DFT results

formula & case & method & remark & result \\
\hline
the reaction MoCl2* + H* → MoCl* + HCl* on Mo(321) & - & harmonic transition-state theory on optB88-vdW//rev-vdW-DF2 & the same calculation in rev-vdW-DF2 missed its lab check on barriers; the barrier may be far too high, as the path may not begin at the reactant's lowest pose; probably too high; only an estimate, as no saddle converged & log10(k$_f$/s⁻¹) at 200 °C, per site at unit coverages -14.4; log10(k$_f$/s⁻¹) at 300 °C, per site at unit coverages -9.2; log10(k$_f$/s⁻¹) at 400 °C, per site at unit coverages -5.5; log10 of the reverse rate constant in s⁻¹ at 300 °C, per site at unit coverages 11.5 \\
C$_2$H$_6$(ads) → C$_2$H$_5$(ads) + H(ads) on the Ru(10-15) surface & - & harmonic transition-state theory on rev-vdW-DF2 & this method missed its lab check on barriers & log10 k$_f$(200 °C) in s⁻¹ 9.4; log10 k$_f$(300 °C) in s⁻¹ 9.9; log10 k$_f$(400 °C) in s⁻¹ 10.2; log10 of the reverse rate constant in s⁻¹ at 300 °C, per site at unit coverages 6.1; log₁₀ of the surface reaction probability per collision from the gas phase at 300 °C -0.8 \\
acac-release step SiHOC(CH$_3$)(CHC(CH$_3$)(O))* ⟶ acac* + SiH* at the Ir(211) surface & acac: acetylacetonate & harmonic transition-state theory on RPBE//rev-vdW-DF2 & - & log10 k$_f$(200 °C) in s⁻¹ 8.1; log10 k$_f$(300 °C) in s⁻¹ 9.0; log10 k$_f$(400 °C) in s⁻¹ 9.6; log10 of the reverse rate constant in s⁻¹ at 300 °C, per site at unit coverages 1.4 \\
Al(CH$_3$)$_2$Cl$_2$* ⟶ Al(CH$_3$)$_2$Cl* + Cl* at the Al-terminated (110) facet of γ-phase TiAl & - & harmonic transition-state theory on RPBE//rev-vdW-DF2 & no saddle was found on the path & log10 k$_f$(200 °C) in s⁻¹ 2.4; log10 k$_f$(300 °C) in s⁻¹ 4.0; log10 k$_f$(400 °C) in s⁻¹ 5.2; log10 of the reverse rate constant in s⁻¹ at 300 °C, per site at unit coverages 6.4 \\